compound	space group	system	theory	remark	result
Aurivillius-phase SrBi2Ta2O9	Cmc21	point defect Mn_i	DFT-r2SCAN	-	Q_Bader(Mn), q = +1 1.40 e
MnCl2(10-14)	-	top Mn atom (originally bonded to 5 Cl) carrying 2 PEt3, 1.58 nm² cell	r2SCAN+rVV10	a state may be metastable	Bader charge on Mn 1.29 e; sum of the Bader charges of the ligands 0.26 e; outward displacement of the Mn atom 1.44 Å; minimum Mn-surface bond length 2.40 Å; number of surface bonds retained by the Mn atom 2